Computed values

orthorhombic NiRuIr (space group No. 44) by r²SCAN => average volume of nickel atoms by Bader partitioning 10.0 Å³, average volume of ruthenium atoms by Bader partitioning 13.1 Å³, average volume of iridium atoms by Bader partitioning 15.3 Å³
monoclinic Li3Nd2SmTe6 (space group No. 12) by r²SCAN+rVV10 => electron effective mass m* 0.38 m_e
triclinic C13H10BrNO2 (space group No. 2) by HSE => calculated bandgap 3.04 eV
Zn3TeSe2 (space group Cc) by r²SCAN+rVV10 => modulus of elasticity in shear 28.1 GPa, Young's modulus 73.2 GPa, transverse contraction ratio 0.30, ρ_calc 5.50 g/cc, bulk modulus B 61.8 GPa, universal anisotropy index (5G_V/GR + KV/KR − 6) 0.81